## Cu + Ge system (two neutral atoms in free space), b = 0 trajectory on the lowest electronic state found, as a function of relative translational energy
scalar-relativistic Hartree-Fock results
remark: not checked against measurements
apsis of the collision at 1 eV: 1.879 Å
apsis of the collision at 3 eV: 1.721 Å
apsis of the collision at 10 eV: 1.478 Å
apsis of the collision at 30 eV: 1.242 Å
apsis of the collision at 100 eV: 0.998 Å
apsis of the collision at 300 eV: 0.786 Å